Computed values

RPBE on rescaled r²SCAN geometries predicts that the W-H pair (W on Cu's site and interstitial H) in Cu (space group Fm-3m) (108-site supercell) (remark: not checked against measurements; only an order of magnitude, with no vibrational entropy) has a log10 of the equilibrium pairing constant (the pairs' concentration over the product of the lone atoms', all per host atom, in dilute solution at 100 °C) of 3.5 and a log10 of the equilibrium pairing constant (the pairs' concentration over the product of the lone atoms', all per host atom, in dilute solution at 400 °C) of 2.4.